{"formula": "SnMoO4", "sg": "I41md", "xc": "r²SCAN", "remark": "may be too low, without LO-TO splitting", "maximum phonon frequency [1/cm]": 734}
{"formula": "La2Hf2O5S2", "sg": "I4/mmm", "case": "at 600 K", "xc": "r²SCAN", "median mean free path of heat carriers [nm]": 27, "median group velocity vg of the heat carriers [km/s]": 2.6, "median heat-carrier lifetime [ps]": 9.2}
{"formula": "AgInF4", "sg": "P21/c", "xc": "r²SCAN", "one-dimensional r.m.s. amplitude of vibration of silver atoms at 298 K [Å]": 0.201, "one-dimensional r.m.s. amplitude of vibration of indium atoms at 298 K [Å]": 0.107, "one-dimensional r.m.s. amplitude of vibration of fluorine atoms at 298 K [Å]": 0.155}
{"formula": "La2ZrS5", "sg": "Pnma", "case": "at 600 K", "xc": "r²SCAN", "frequency ω at which the normalized cumulative κL reaches 50% [1/cm]": 45, "frequency ω at which the normalized cumulative κL reaches 90% [1/cm]": 132}
{"formula": "SrP", "sg": "P-62m", "xc": "r2SCAN + SOC", "remark": "The undoped crystal's own electrons and holes change the coefficient by 10 μV/K or more up to 10¹⁹ per cm³ at 900 K, and the second set's often at heavier doping and lower temperature too. Those values hang on the gap, and on giving electrons and holes the same relaxation time. r2SCAN usually makes a gap too narrow. HSE06 gives these bands a gap of 1.12 eV", "intrinsic a-axis thermopower at 600 K [uV/K]": 194, "intrinsic a-axis thermopower at 900 K [uV/K]": 186, "Sc (undoped, 600 K) [uV/K]": -421, "Sc (undoped, 900 K) [uV/K]": -327}
{"formula": "Ba2SrS3", "sg": "Immm", "case": "positive charge carriers (holes)", "xc": "r2SCAN + SOC", "S at carrier concentration 1e+18 cm⁻³ and T = 300 K [uV/K]": 590, "S at carrier concentration 1e+19 cm⁻³ and T = 300 K [uV/K]": 394, "S at carrier concentration 1e+20 cm⁻³ and T = 300 K [uV/K]": 218, "S at carrier concentration 1e+21 cm⁻³ and T = 300 K [uV/K]": 114}
{"formula": "AgCuF6", "sg": "P312", "xc": "r2SCAN and HSE06", "C11 [GPa]": 104, "C12 [GPa]": 46.7, "C13 [GPa]": 63.1, "C33 [GPa]": 134, "C44 [GPa]": 60.6, "C15 [GPa]": 11.8}
{"formula": "Y3RhO6", "sg": "R-3", "xc": "r²SCAN", "strongest IR peak position [1/cm]": 402, "band strength A of the most intense IR absorption [km/mol]": 1606, "total IR intensity [km/mol]": 7841, "highest infrared-active longitudinal optical mode frequency [1/cm]": 644}